## Ta3Te5S, sheet
PET-MAD-S 1.6 (machine-learned potential) results
remark: doubtful: the cell and its end members may not have kept one structure
E_mix (reference: TaS2 and TaTe2 sheets of the same type): -10.14 meV atom⁻¹

## ordered TaTe1.25S0.75, ultrathin sheet
r2SCAN results
remark: doubtful: it includes the strain energy of another functional's geometry
E_mix (reference: TaS2 and TaTe2 sheets of the same type): -16.50 meV atom⁻¹

## Ta3Te2S4, ultrathin sheet
PBE results
remark: doubtful: it includes the strain energy of another functional's geometry
E_mix (reference: TaS2 and TaTe2 sheets of the same type): 7.057 meV atom⁻¹